transition-state theory on optB88-vdW//r²SCAN+rVV10 predicts that MoO2Cl2 adsorbed on a full inhibitor layer of trichloro(propyl)silane (bound by Si(nPr)Cl3 + H* → SiC3H7Cl2* + HCl; 2.7 per nm²), less one molecule per cell, on a-Al2O3 with an OH site density of 7.2 sites/nm² (in-plane cell area 1.11 nm²) (remark: not checked against measurements; one patch of a glass that a learned potential made; the slab has a lower form; with estimated vibrations) has a kB T² d ln k_des/dT for molecular desorption at 400 °C of 1.12 eV, a log10(k_des/s⁻¹) for molecular desorption at 250 °C of 7.6, a log10(k_des/s⁻¹) for molecular desorption at 400 °C of 10.0 and a log10(k_des/s⁻¹) for molecular desorption at 550 °C of 11.5.